DFT results

formula  symmetry  case  functional  remark  result
polar o-ZrO₂ with 6.25% of the cations replaced by Bi and 1.56% of the O sites left vacant as compensation  -  no applied stress, Zr₃₀Bi₂O₆₃ quasirandom supercell (one configuration), homogeneous reversal via polar-spacer layer interchange  r2SCAN+rVV10  this method missed its lab check; real films switch at far lower fields  intrinsic coercive field from the path's steepest slope (forward) 9.7 MV/cm; intrinsic coercive field from the path's steepest slope (backward) 4.5 MV/cm
clean AlN(101̄0) surface  -  neutral Be atom on Al's site, 1.23 nm² simulation cell  r2SCAN+rVV10  a carrier lies partly on the slab's underside  Bader charge of the Be atom (in the top atomic layer) 1.73 e; Bader charge of the Be atom (in the third atomic layer) 1.73 e; Bader charge of the Be atom (in the sixth atomic layer) 1.73 e
dissociation of adsorbed CNH into adsorbed CN and H on Ru(101̄1)  -  -  optB88-vdW//rev-vdW-DF2  the same calculation in rev-vdW-DF2 missed its lab check  activation barrier from the adsorbed reactant 0.77 eV
CH₂CCH surface species on a CoSi₂(111) slab with silicon termination  -  -  optB88-vdW//rev-vdW-DF2  the same calculation in rev-vdW-DF2 missed its lab check  formation energy (against CH4(g) and H2(g)) 3.45 eV
clean (110) surface of RuAl  -  C atom (bonded to 2 H, C and Al, and to Ru of the surface; C-C 1.53 Å, C-Al 2.20 Å, C-surface Ru 2.32 Å) of intact adsorbed AlEt3, at a coverage of 1.00/nm²  PBEsol ΔSCF on r2SCAN+rVV10 geometries  not checked against measurements  core-level C 1s binding-energy shift (relative to C bonded to 2 H, C and Al in gaseous AlEt3, after adding the adsorbate-free surface's work function) -0.48 eV
Sm-type Li  -  crystal structure from r2SCAN  PBEsol + Boltzmann transport with a constant mean free path  not checked against measurements  transverse orbital magnetoresistance Δρ/ρ (averaged over three axes, with field times mean free path at 100 T nm) 0.92 %; transverse orbital magnetoresistance Δρ/ρ (averaged over three axes, with field times mean free path at 1000 T nm) 14 %; longitudinal orbital magnetoresistance Δρ/ρ (averaged over three axes, with field times mean free path at 100 T nm) 0.059 %; longitudinal orbital magnetoresistance Δρ/ρ (averaged over three axes, with field times mean free path at 1000 T nm) 1.3 %
Fe–Y pair (neutral atoms, isolated)  -  lowest-lying state found, rV(r)/(Z_1Z_2) in atomic units  scalar-relativistic r2SCAN  not checked against measurements  screening function (2 Å apart) -0.000265
layered hexagonal (held flat) GaN with Sc on 50% of the cation sites  -  clamped to the wurtzite phase's (0001) plane at +1% biaxial strain, one quasi-random Ga24Sc24N48 cell  HSE06 on r2SCAN+rVV10 geometries  this method missed its lab check  computed band gap (counting any defect levels) 2.51 eV
sapphire (Al₂O₃)  -  Sn_Al, defect charge +1, concentration 1e20 cm⁻³, carrier-phonon scattering not included  r2SCAN + T-matrix and Boltzmann transport  this method missed its lab check on dopants that give free carriers; the defect's scattering is probably a little low  mean phonon-defect scattering rate (2 THz) 1.2 ns⁻¹; mean phonon-defect scattering rate (3 THz) 9.6 ns⁻¹; mean phonon-defect scattering rate (4 THz) 78 ns⁻¹; mean phonon-defect scattering rate (6 THz) 180 ns⁻¹; mean phonon-defect scattering rate (8 THz) 100 ns⁻¹; mean phonon-defect scattering rate (12 THz) 120 ns⁻¹
BN  #216  Co_B  DFT-HSE06  less sure for a partly filled d or f shell; the host's gap may be too narrow; this method missed its lab check  transition level above valence band (+1/0) 0.99 eV; transition level below conduction band (+1/0) 4.80 eV; transition level above valence band (0/-1) 2.15 eV; transition level below conduction band (0/-1) 3.64 eV
hydroxylated bixbyite Y₂O₃ (111) surface, bridging OH density 3.1 nm⁻², following replacement of 0.5 OH nm⁻² by Cl  -  in-plane supercell area: 1.94 nm2  r2SCAN+rVV10  -  mean Bader charge (added Cl bonded to 3 Y) -0.83 e; mean Cl-Y bond length (added Cl bonded to 3 Y) 2.946 Å
amorphous SiO2 with 4.1 OH per nm²  -  Mo(CO)6 adsorbed on a full inhibitor layer of acetic acid (bound by AcOH + OH* → C2H3O2* + H2O; 3.4 per nm²), 1.45 nm² cell  transition-state theory on optB88-vdW//r2SCAN+rVV10  not checked against measurements; one patch of a glass that a learned potential made; the slab has a lower form; with estimated vibrations  Arrhenius activation energy of molecular desorption (250 °C) 0.73 eV; log10 of the rate constant of molecular desorption in s⁻¹ (150 °C) 7.6; log10 of the rate constant of molecular desorption in s⁻¹ (250 °C) 9.3; log10 of the rate constant of molecular desorption in s⁻¹ (350 °C) 10.5